CCSD(T)//ωB97X-D3(BJ) predicts that the gas-phase dissociative electron attachment e⁻ + Se(NMe2)2 → Se(NMe2)⁻ + NMe2 (remark: not checked against measurements) has a 0 K thermochemical threshold energy of 0.41 eV.
CCSD(T)//ωB97X-D3(BJ) predicts that the gas-phase electron-impact dissociative ionization SnH2I2 + e⁻ → H⁺ + SnHI2 + 2e⁻ (remark: not checked against measurements) has a 0 K thermochemical threshold energy of 16.53 eV.
PBE0-D3(BJ)//ωB97X-D3(BJ) predicts that electron-impact ion-pair formation from gas-phase SiH3F giving SiH2F⁺ and H⁻ (remark: not checked against measurements) has a 0 K thermochemical threshold energy of 11.39 eV.
ωB97M-V//ωB97X-D3(BJ) gives the reaction CrCl2(g) + e⁻ → CrCl⁻(g) + Cl(g) (remark: not checked against measurements; a ground state's spin is unsure) a 0 K thermochemical threshold energy of 2.77 eV.